fischesserite Ag3AuSe2 was studied in r2SCAN + spin-orbit coupling, where its VB spin splitting equals 28 meV, its SOC-induced conduction-band spin splitting equals 0.00 meV and its CB spin-splitting coefficient α equals 0.08 eV Å. ZrCo6Al5 intermetallic (Cmmm) was studied in r2SCAN, where its formation enthalpy equals -0.47 eV atom⁻¹. Within r2SCAN, CaAu4Zn2 intermetallic (I4/mmm) is found to have a density of states at the Fermi energy of 0.29 per eV per atom. Within r2SCAN+rVV10 shifted to the HSE06 gap, the potassium strontium plutonium chloride KSr2PuCl8 (P2/m) is found to have a refractive index at 589 nm normal to the ab plane of 1.60, an index of refraction for a-polarized light (589 nm) of 1.61 and a b-axis refractive index at 589 nm of 1.63. the actinium palladium platinum oxide AcPdPtO6 (P-31c) was studied in r2SCAN, where its V_zz at the Ac nucleus equals -22.7 ×10²¹ V/m², its asymmetry parameter of the electric field gradient at Ac equals 0.00, its V_zz at the O nucleus equals -11.6 ×10²¹ V/m², its asymmetry parameter of the electric field gradient at O equals 0.47, its O NQCC (absolute value) equals 7.20 MHz and its highest nuclear quadrupole resonance frequency of oxygen equals 2.08 MHz. Within r2SCAN, TiCu4Zn5 intermetallic (P4/mmm) (remark: metallic, and in good metals electrons carry most of the heat) is found to have a B/G of 2.50, a longitudinal wave velocity of 4.99 km/s, a v_t of 2.55 km/s, a mean sound velocity v_m of 2.85 km/s, a T_D of 361 K and an amorphous limit of the lattice thermal conductivity of 1.0 W/(m·K). the rubidium strontium cobalt hydride RbSrCoH6 (F-43m) was studied in r2SCAN, where its V_zz at the Rb nucleus equals 0.00 ×10²¹ V/m², its V_zz at the Sr nucleus equals 0.00 ×10²¹ V/m², its V_zz at the Co nucleus equals 0.00 ×10²¹ V/m², its V_zz at the H nucleus equals 0.98 ×10²¹ V/m², its asymmetry parameter of the electric field gradient at H equals 0.04 and its H NQCC (absolute value) equals 0.067 MHz. the strontium iron scandium oxide Sr3Fe2ScO9 (P-3m1) was studied in r2SCAN+U, where its formation enthalpy equals -2.56 eV atom⁻¹.